r²SCAN+rVV10+SOC predicts that the (11-20) Hf$_{2}$ZrNbN$_{3}$ surface in R3m, rhombohedral (7.9 Å film) has a surface energy γ of 2.63 J/m².

SCAN+rVV10 gives the (110) ScSbSe surface in P4/nmm, tetragonal (10.7 Å film) (remark: doubtful: it includes the strain energy of another functional's geometry) a surface energy γ of 0.61 J/m².

GGA-PBEsol gives the (100) SrZnSb$_{2}$ surface in I4/mmm, tetragonal (4.4 Å film) a surface energy γ of 0.55 J/m².

HSE12s gives the (100) surface of Ta4AlSi in I422 (9.3 Å film) (remark: doubtful: it includes the strain energy of another functional's geometry) a surface energy γ of 3.26 J/m².

PET-MAD-S 1.6 (machine-learned potential) gives a (111)-oriented surface of cubic WRb2Br6 in Fm-3m (17.9 Å film) a surface energy γ of 0.09 J/m².

MACE-MPA-0 (machine-learned potential) predicts that the (100) surface of LaNi2BiSb in P4/nmm (4.5 Å film) has a surface energy γ of 0.65 J/m².

r²SCAN gives the (110) surface of V2Au3 in P4/nmm (9.3 Å film) (remark: not the ground state; doubtful) a surface energy γ of 1.11 J/m².

LDA gives the (100) V-phase Sc$_{2}$AlSi$_{2}$ surface (16.4 Å film) (remark: doubtful: it includes the strain energy of another functional's geometry) a surface energy γ of 1.74 J/m².

MS1 gives the (001) K$_{2}$HgSnSe$_{4}$ surface in I-42m, tetragonal (10.4 Å film) (remark: doubtful: it includes the strain energy of another functional's geometry) a surface energy γ of 0.56 J/m².

r²SCAN predicts that the (010) CaNi$_{2}$In$_{2}$ surface in C2/m, monoclinic (7.9 Å film) has a surface energy γ of 1.10 J/m².

HSE gives the (10-10) Zr$_{6}$Al$_{2}$P surface in P-62m, hexagonal (19.5 Å film) (remark: doubtful: it includes the strain energy of another functional's geometry) a surface energy γ of 2.08 J/m².

PBEsol+D3(BJ) gives the (010) Ga$_{3}$PAs$_{2}$ surface in Cc, monoclinic (11.8 Å film) (remark: doubtful: it includes the strain energy of another functional's geometry) a surface energy γ of 1.06 J/m².

LDA predicts that the (010) Cs$_{2}$PdTe$_{2}$ surface in Immm, orthorhombic (12.3 Å film) (remark: doubtful: it includes the strain energy of another functional's geometry) has a surface energy γ of 0.41 J/m².

r²SCAN predicts that the (100) surface of LaCu2P2 in P4/nmm (4.2 Å film) has a surface energy γ of 0.87 J/m².

r²SCAN predicts that the (100) AuSnSb$_{2}$ surface in Cmmm, orthorhombic (5.9 Å film) has a surface energy γ of 0.30 J/m².

WC predicts that the (100) SrPt$_{2}$GaAl surface in I-4m2, tetragonal (6.3 Å film) (remark: doubtful: it includes the strain energy of another functional's geometry) has a surface energy γ of 1.24 J/m².